Computed values

When SnCo$_{2}$Th$_{2}$ (#65) is calculated with DFT-r2SCAN, the mass density is 10.47 g cm⁻³, the atomisation energy per atom is 5.27 eV per atom and the D(E$_{F}$) is 0.791 per eV per atom.

We ran r2SCAN+rVV10 on HgCl$_{2}$·H$_{2}$O (#4) and found that its calculated E$_{g}$ is 3.2 eV.

We ran DFT-r2SCAN on Cs$_{2}$Se$_{3}$S$_{2}$ (#36) and found that its mean atomic volume is 33 Å³ per atom.

We ran DFT-r2SCAN on TiNbO2 (R-3m) (remark: the magnetic order is undecided) and found that its magnetic moment is 0.0 μB/atom.

We ran DFT-r2SCAN on Cu$_{2}$Tl$_{3}$Se$_{3}$ (#99) and found that its D(E$_{F}$) is 0.308 per eV per atom.

When Zn$_{2}$PN$_{3}$ (#36) is calculated with DFT-r2SCAN, the mass density is 5.40 g cm⁻³, the ΔE vs. competing phases is -202 meV/atom and the atomisation energy per atom is 4.00 eV per atom.

When CuP2 (P21/c) is calculated with DFT-HSE06, the calculated E$_{g}$ (direct) is 1.56 eV.

Measurements on Ga2O3 (β, monoclinic, C2/m) find a formation enthalpy of -2.2576 eV/atom. When Ga2O3 (P1) is calculated with DFT-r2SCAN, the formation energy is -2.0 eV per atom.

We ran PBEsol, for the best-conducting or the mean polarisation on Ga$_{4}$Au$_{5}$Sb$_{3}$ (#166) (wavelength: 633, thickness: 10) and found that its lowest plasmon energy for the most conductive or the average polarisation is 12.96 eV.

When ZnCsPS$_{4}$ (#4) is calculated with DFT-HSE06, the calculated E$_{g}$ is 3.2 eV.

When Au$_{3}$CsS$_{2}$ (#164) (carriers: holes) is calculated with PBEsol, with HSE06's band energies, the percentage of hole resistivity due to acoustic phonon scattering (rounded to the nearest 5%) is 15 % and the m*$_{DOS}$,h (HSE06 bands) is 0.64 m_0.

When cubic perovskite rubidium magnesium fluoride (#221) is calculated with DFT-HSE06, the ε$_{s}$ is 6.